Simulation summary

1. ordered Ga0.2Al0.8As (I-4), (100) surface plane, 13.5 Å thick film: PBE+D3 electron affinity χ 4.33 eV
2. Nb2O5 (Pmmn), (100) surface plane, 9.5 Å thick film: DFT-PBEsol electron affinity χ 4.32 eV; vs measured: Nb2O5 (phase not stated): electron affinity 4.25 eV
3. HfTiS4 (P2/m), sheet, 2 layers: DFT-PBEsol electron affinity χ 5.95 eV
4. Pb3CdTe4 (C2/m), (100) surface plane, 21.9 Å thick film: DFT-PBE electron affinity χ 3.54 eV
5. tetragonal LaVO4 (I4_1/amd), (110) surface plane, 7.9 Å thick film: DFT-PBEsol electron affinity χ 4.27 eV
6. ordered In0.5Al0.5As0.5Sb0.5 (P222_1), (110) surface plane, 13.1 Å thick film: HSE06@PBE electron affinity χ 3.86 eV
7. YIn2N3 (Immm), (010) surface plane, 4.8 Å thick film: rev-vdW-DF2 electron affinity χ 4.02 eV
8. SiO2, (0001) film, about 9 Å thick: revTPSS electron affinity χ 4.59 eV
9. ordered InSe0.5S0.5 (R3m), nanosheet, 1 ML: PBE+D3 (remark: doubtful) electron affinity χ 4.55 eV
10. ordered GeTe0.75Se0.25, nanosheet: DFT-r2SCAN electron affinity χ 3.31 eV
11. BaTe, film with its surfaces parallel to the (110) planes, thickness ≈ 10 Å: DFT (LDA) electron affinity χ 2.79 eV
12. ordered SiAs0.5P0.5 (Cm), nanosheet, 2 monolayers: vdW-DF-cx (remark: doubtful) electron affinity χ 4.21 eV
13. t-HfO2, (100) surface plane, 12.6 Å thick film: DFT-PBEsol electron affinity χ 2.01 eV; vs measured: HfO2 (phase not stated): electron affinity 2.5 eV
14. NaInTe2 (I4/mcm), (101) surface plane, 10.8 Å thick film: DFT-PBEsol electron affinity χ 4.05 eV
15. RbBr (Pm-3m), (110) surface plane, 5.6 Å thick film: PBE+D3(BJ) electron affinity χ 1.43 eV
16. ordered WSe1.5S0.5, nanosheet: DFT-r2SCAN (remark: doubtful) electron affinity χ 3.42 eV
17. NaYF4 (R-3m), (11-20) surface, 7.9 Å film: PBE0@PBE electron affinity χ 0.87 eV
18. ordered Sc0.6Ga0.4N (I4/mmm), (110) surface plane, 4.4 Å thick film: DFT-PBEsol electron affinity χ 3.33 eV
19. α-NaCoO2, (11-20) surface plane, 10.1 Å thick film: DFT-r2SCAN electron affinity χ 3.11 eV
20. ZnCdO2, (110) film, about 9 Å thick ({100} on the underlying cubic axes), with Ca for the outermost Cd: DFT-r2SCAN electron affinity χ 3.18 eV
21. half-Heusler ScNiSb (F-43m), (110) surface plane, 19.2 Å thick film: DFT (LDA) electron affinity χ 3.69 eV
22. Au2S3 (Fdd2), (010) surface, 10.8 Å film: PBE+D3 electron affinity χ 4.91 eV
23. LaSH (P4/nmm), (100) surface plane, 12.2 Å thick film: revPBE+D3(BJ) electron affinity χ 2.81 eV
24. wurtzite InN, (10-10) surface plane, 12.3 Å thick film: DFT-PBEsol electron affinity χ 4.96 eV; vs measured: InN (P63mc): electron affinity 5.8 eV (approximate)
25. Al3P2As (Imm2), (010) surface plane, 11.8 Å thick film: WC electron affinity χ 4.48 eV
26. MgZn2Te3 (Imm2), (100) surface plane, 10.9 Å thick film: r2SCAN+D3(BJ) electron affinity χ 3.21 eV
27. Sc2Se2Te, sheet: DFT-PBEsol (remark: doubtful) electron affinity χ 4.99 eV
28. Al2B2N3P (Cm), (010) surface plane, 6.7 Å thick film: DFT-PBE electron affinity χ 3.22 eV
29. ordered Sn0.25Ge0.75Se, nanosheet: DFT-PBEsol (remark: doubtful) electron affinity χ 3.56 eV
30. ordered GaSe0.75S0.25 (Cm), nanosheet, 1 ML: DFT (LDA) (remark: doubtful) electron affinity χ 3.79 eV
31. ordered In0.5Ga0.5S0.5Te0.5, nanosheet: HSE06@PBE (remark: doubtful) electron affinity χ 3.57 eV
32. ordered In0.5Ga0.5As0.5P0.5 (P3m1), (11-20) surface plane, 8.3 Å thick film: PBE0@PBE electron affinity χ 3.36 eV